The F-vacancy pair (F$_{O}$–V$_{Si}$) in quartz (SiO$_{2}$) (space group P3$_{2}$21, no. 154) (charge -2, spin 1/2, about C1 symmetry, nucleus: O with 2 Si at 1.61 to 1.81 Å, part of the defect, 3.88 Å from the atom with the most spin) was studied in r2SCAN on HSE06 geometries (remark: HSE06, which gave the structure, may spread the hole too far; in a test radical the isotropic part was over 25% off the all-electron value), where its isotropic ¹⁷O hyperfine coupling a equals 0.10 MHz and its axial ¹⁷O hyperfine coupling b (A∥ = a + 2b) equals -0.14 MHz.
The Si-vacancy pair (Si$_{Al}$–V$_{Al}$) in alpha-Al$_{2}$O$_{3}$ (space group R-3c, no. 167) (charge -1, spin 1/2, about C1 symmetry, nucleus: O with 3 Al at 1.87 to 1.99 Å, with the most spin) was studied in HSE06, where its isotropic ¹⁷O hyperfine coupling a equals -53.5 MHz, its axial ¹⁷O hyperfine coupling b (A∥ = a + 2b) equals -124 MHz, its quadrupole coupling eQVzz/h of ¹⁷O equals -13.1 MHz, its field-gradient asymmetry η equals 0.21, its net spin on the atom (in its Voronoi cell) equals 0.805 electrons and its net s spin on the atom (in its PAW sphere) equals 0.013 electrons.
Within HSE06, the N-vacancy pair (N$_{O}$–V$_{O}$) in wurtzite ZnO (space group P6$_{3}$mc, no. 186) (charge +2, spin 1/2, about Cs symmetry, nucleus: O with 4 Zn at 1.89 to 2.00 Å, 3.2 Å from the atom with the most spin, mean of 2 alike) is found to have an isotropic ¹⁷O hyperfine coupling a of -1.16 MHz, an axial ¹⁷O hyperfine coupling b (A∥ = a + 2b) of -1.62 MHz, a quadrupole coupling eQVzz/h of ¹⁷O of -1.12 MHz, a field-gradient asymmetry η of 0.44, a net spin on the atom (in its Voronoi cell) of 0.007 electrons and a net p spin on the atom (in its PAW sphere) of 0.006 electrons.
Within r2SCAN on HSE06 geometries, a substitutional Cr impurity at the Ga site (Cr$_{Ga}$) in monoclinic Ga$_{2}$O$_{3}$ (charge +2, spin 1/2, on the Ga site with 4 O at a mean 1.84 Å, about Cs symmetry, nucleus: O with 1 Cr at 1.71 Å and 2 Ga at 1.92 to 2.13 Å, 1.71 Å from the atom with the most spin, mean of 2 alike) (remark: in a test radical the isotropic part was over 25% off the all-electron value) is found to have an isotropic ¹⁷O hyperfine coupling a of 1.73 MHz and an axial ¹⁷O hyperfine coupling b (A∥ = a + 2b) of -9.41 MHz.
Interstitial Mo in monoclinic HfO2 (space group P21/c) (charge -3, spin 1/2, about C1 symmetry, nucleus: O with 3 Hf at 2.05 to 2.10 Å, 2.97 Å from the atom with the most spin) was studied in PBEsol on HSE06 geometries (remark: this charge is never the stable one), where its isotropic ¹⁷O hyperfine coupling a equals -27.2 MHz, its axial ¹⁷O hyperfine coupling b (A∥ = a + 2b) equals -6.19 MHz, its quadrupole coupling eQVzz/h of ¹⁷O equals 0.72 MHz and its net spin on the atom (in its Voronoi cell) equals 0.071 electrons.
A substitutional N impurity at the O site (N$_{O}$) in monoclinic HfZrO$_{4}$ (space group Pc, no. 7) (polar orthorhombic phase, Hf and Zr in alternate (001) planes, charge 0, spin 1/2, on the O site with 2 Hf and 1 Zr at a mean 2.11 Å, about C1 symmetry, nucleus: O with 2 Zr at 2.03 to 2.15 Å and 1 Hf at 2.13 Å, 2.82 Å from the atom with the most spin) was studied in r2SCAN on HSE06 geometries (remark: this charge is never the stable one; in a test radical the isotropic part was over 25% off the all-electron value), where its isotropic ¹⁷O hyperfine coupling a equals -10.4 MHz and its axial ¹⁷O hyperfine coupling b (A∥ = a + 2b) equals -4.46 MHz.
A substitutional Mg impurity at the Zr site (Mg$_{Zr}$) in monoclinic ZrO$_{2}$ (charge -1, spin 1/2, about C1 symmetry, nucleus: O with 1 Mg at 2.18 Å and 2 Zr at 2.20 to 2.25 Å, with the most spin) was studied in HSE06 (remark: this charge is never the stable one), where its isotropic ¹⁷O hyperfine coupling a equals -43.7 MHz, its axial ¹⁷O hyperfine coupling b (A∥ = a + 2b) equals -128 MHz, its quadrupole coupling eQVzz/h of ¹⁷O equals -15.3 MHz, its field-gradient asymmetry η equals 0.08, its net spin on the atom (in its Voronoi cell) equals 0.883 electrons and its net s spin on the atom (in its PAW sphere) equals 0.012 electrons.
Within HSE06, a substitutional Hg impurity at the Ga site (Hg$_{Ga}$) in monoclinic InGaZnO$_{4}$ (space group P2/m, no. 10) (Ga and Zn ordered in rows, charge 0, spin 1/2, about Cs symmetry, nucleus: O with 1 Ga at 1.93 Å, 2 Zn at 2.07 Å and 1 Hg at 2.18 Å, with the most spin) is found to have an isotropic ¹⁷O hyperfine coupling a of -43.3 MHz, an axial ¹⁷O hyperfine coupling b (A∥ = a + 2b) of -44.2 MHz, a quadrupole coupling eQVzz/h of ¹⁷O of -4.37 MHz, a field-gradient asymmetry η of 0.61, a net spin on the atom (in its Voronoi cell) of 0.263 electrons and a net s spin on the atom (in its PAW sphere) of 0.007 electrons.
The Sn-vacancy pair (Sn$_{In}$–V$_{In}$) in bixbyite In$_{2}$O$_{3}$ (charge -1, spin 1/2, on the In site with 6 O at a mean 2.18 Å and the In site with 6 O at a mean 2.19 Å, about C1 symmetry, nucleus: O with 3 In at 2.10 to 2.13 Å, 3.04 Å from the atom with the most spin) was studied in PBEsol on HSE06 geometries (remark: this charge is never the stable one), where its isotropic ¹⁷O hyperfine coupling a equals -11.1 MHz, its axial ¹⁷O hyperfine coupling b (A∥ = a + 2b) equals -20.6 MHz, its quadrupole coupling eQVzz/h of ¹⁷O equals 1.40 MHz and its net spin on the atom (in its Voronoi cell) equals 0.139 electrons.
A substitutional Al impurity at the Ti site (Al$_{Ti}$) in rutile (TiO$_{2}$) (charge +1, spin 1, about Cs symmetry, nucleus: O with 3 Ti at 1.95 to 1.96 Å, 2.73 Å from the atom with the most spin, mean of 4 alike) was studied in DD-PBE0 on HSE06 geometries, where its isotropic ¹⁷O hyperfine coupling a equals -1.53 MHz, its axial ¹⁷O hyperfine coupling b (A∥ = a + 2b) equals -2.33 MHz, its quadrupole coupling eQVzz/h of ¹⁷O equals 1.48 MHz and its net spin on the atom (in its Voronoi cell) equals 0.025 electrons.
A substitutional Fe impurity at the Sn site (Fe$_{Sn}$) in tetragonal rutile SnO$_{2}$ (charge 0, spin 2, about D2h symmetry, nucleus: O with 2 Sn at 2.03 to 2.04 Å and 1 Fe at 2.06 Å, 2.06 Å from the atom with the most spin, mean of 2 alike) was studied in r2SCAN on HSE06 geometries (remark: in a test radical the isotropic part was over 25% off the all-electron value), where its isotropic ¹⁷O hyperfine coupling a equals -22.2 MHz and its axial ¹⁷O hyperfine coupling b (A∥ = a + 2b) equals -3.19 MHz.